DFT results

Calculations on tetrakis(ethylmethylamido)hafnium adsorbed on disordered RuO2/Ru(0001) with 3.8 OH nm⁻², a stand-in for ruthenium's native oxide (simulation cell cross-section 1.57 nm²) with transition-state theory on optB88-vdW//r2SCAN+rVV10 (remark: not checked against measurements; a lower, reacted state exists; includes a change of the surface's moments; includes a rearrangement of the surface; its electronic state is in doubt; one patch of a glass that a learned potential made) yield a Arrhenius activation energy of molecular desorption (250 °C) of 2.43 eV, a log10 of the rate constant of molecular desorption in s⁻¹ (150 °C) of -6.7, a log10 of the rate constant of molecular desorption in s⁻¹ (250 °C) of -1.1, a log10 of the rate constant of molecular desorption in s⁻¹ (350 °C) of 2.6 and a log10 of the rate constant of molecular desorption in s⁻¹ (450 °C) of 5.3. With transition-state theory on r2SCAN+rVV10, we obtain for the reaction O-H* + TiCl4 → O-TiCl3* + HCl at a full inhibitor layer of acetylacetone (enol) (bound by Hacac + OH* → C5H7O2* + H2O; 2.0 per nm²) on a-TiO2 with an OH site density of 4.1 sites/nm² (in-plane cell area 1.46 nm², pressure of the gas 10 Pa) (remark: not checked against measurements; from a constrained structure, not a true saddle; one patch of a glass that a learned potential made; the products lie above the transition state; with estimated vibrations) a log10 of the net rate per site in s⁻¹, ignoring competing reactions (150 °C) of 4.2, a log10 of the net rate per site in s⁻¹, ignoring competing reactions (250 °C) of 4.2 and a log10 of the net rate per site in s⁻¹, ignoring competing reactions (350 °C) of 4.0. With optB88-vdW//r2SCAN+rVV10, we obtain for the reaction O-[C3H9Si]* + InMe3 → O-InMe2* + [C3H9Si]Me (InMe3 = trimethylindium) at a full inhibitor layer of (dimethylamino)trimethylsilane (bound by SiMe3(NMe2) + H* → SiC3H9* + C2H7N; 2.5 per nm²) on a-HfO2 with an OH site density of 6.7 sites/nm² (simulation cell cross-section 1.19 nm²) (remark: not checked against measurements; one patch of a glass that a learned potential made) a reaction energy (from the separated reactants to the adsorbed products) of -1.06 eV and a reaction energy (from the separated reactants to the separated products) of -0.35 eV. With transition-state theory on optB88-vdW//r2SCAN+rVV10, we obtain for bis(ethylcyclopentadienyl)ruthenium adsorbed on a full inhibitor layer of (3-aminopropyl)triethoxysilane (bound by APTES → SiC9H22NO3* + H*; 1.7 per nm²) on amorphous Si3N4 with 4.3×10¹⁴ cm⁻² NH2 and 4.3×10¹⁴ cm⁻² NH (simulation cell cross-section 1.16 nm²) (remark: not checked against measurements; one patch of a glass that a learned potential made; the reference layer relaxed to a lower form; the slab has a lower form; with estimated vibrations) a Arrhenius activation energy of molecular desorption (250 °C) of 1.07 eV, a log10 of the rate constant of molecular desorption in s⁻¹ (150 °C) of 5.5, a log10 of the rate constant of molecular desorption in s⁻¹ (250 °C) of 7.9 and a log10 of the rate constant of molecular desorption in s⁻¹ (350 °C) of 9.6. With transition-state theory on rev-vdW-DF2//r2SCAN+rVV10, we obtain for the reaction HfCp2Cl2 → Hf(C5H5)2Cl* + Cl* (HfCp2Cl2 = dichlorobis(cyclopentadienyl)hafnium) at a full inhibitor layer of butanethiol (bound by BuSH → C4H9S* + ½ H2; 6.1 per nm²), less one molecule per cell, on W (110), bare (in-plane cell area 1.48 nm², pressure of the gas 10 Pa) (remark: not checked against measurements; a product has no bond to the surface, and might desorb; from a constrained structure, not a true saddle; its electronic state is in doubt; the reference layer relaxed to a lower form; with estimated vibrations) a log10 of the reverse rate constant in s⁻¹ (250 °C) of 9.0. With transition-state theory on HSE06-D3(BJ)//r2SCAN+rVV10, we obtain for the reaction Cl* + RuO4 → RuO4Cl* (bound by one of its O in the place of that Cl) on alpha-cristobalite SiO2(101) with a surface Cl concentration of 4.9 atoms nm⁻² (in-plane cell area 1.63 nm², pressure of the gas 10 Pa) (remark: r2SCAN+rVV10 missed its lab check on sticking probabilities) a Arrhenius activation energy of the reaction from the adsorbed state (250 °C) of 1.47 eV, a log10 of the rate constant of the reaction from the adsorbed state in s⁻¹ (250 °C) of -2.9, a log10 of the reverse rate constant in s⁻¹ (250 °C) of 5.3 and a log10 of the forward rate per site in s⁻¹, ignoring the reverse reaction (250 °C) of -10.7. With r2SCAN+rVV10, we obtain for the reaction Si2H6 → SiH2(SiH3)* + H* (with one of the surface's OH pulled off it and onto the Si, so that the unit has no bond to the surface) on a-Al2O3 with an OH site density of 7.2 sites/nm² (simulation cell cross-section 1.11 nm²) (remark: this method missed its lab check on barriers; a lower path may exist; includes a surface proton's move; one patch of a glass that a learned potential made; the saddle may be that of another motion; the slab has a lower form) an activation barrier (from the adsorbed state) of 1.43 eV. With rev-vdW-DF2//r2SCAN+rVV10, we obtain for the reaction Si-H* + Hf(MeCp)2Me(OMe) → Si-Me* + HfH(MeCp)2(OMe) (Hf(MeCp)2Me(OMe) = methoxo(methyl)bis(methylcyclopentadienyl)hafnium) on Si(110):H with one Si–H bond per top-layer atom (simulation cell cross-section 1.25 nm²) (remark: not checked against measurements) a reaction energy (from the separated reactants to the adsorbed products) of -0.89 eV, a reaction energy (from the separated reactants to the separated products) of -0.22 eV and a desorption energy of the gaseous product of 0.67 eV.